{"formula": "Te7O12F4", "sg": "C2/c", "xc": "r²SCAN+rVV10", "heat of formation [eV per atom]": -1.36}
{"formula": "Hf3TcNi2Sb3", "sg": "I-4m2", "xc": "r2SCAN", "heat of formation [eV per atom]": -0.60}
{"formula": "LiPd5Bi3", "sg": "P63/mcm", "xc": "r²SCAN+rVV10", "heat of formation [eV per atom]": -0.28}
{"formula": "rhombohedral calcium bismuth titanium oxide (CaBi2TiO6)", "sg": "R3", "xc": "HSE06", "heat of formation [eV per atom]": -2.13}
{"formula": "monoclinic potassium sodium copper fluoride (KNaCu2F6)", "sg": "P2/m", "xc": "r2SCAN", "heat of formation [eV per atom]": -2.32}
{"formula": "rhombohedral intermetallic Rb4NaBi2", "sg": "R-3m", "xc": "r²SCAN+rVV10", "heat of formation [eV per atom]": -0.48}
{"formula": "orthorhombic BN", "sg": "Immm", "xc": "r²SCAN+D4", "heat of formation [eV per atom]": -1.22, "experimental value": "BN (phase not stated): formation enthalpy = -252 kJ/mol (298 K)"}
{"formula": "tetragonal Mo5SiP2", "sg": "I4/mcm", "xc": "r2SCAN", "heat of formation [eV per atom]": -0.38}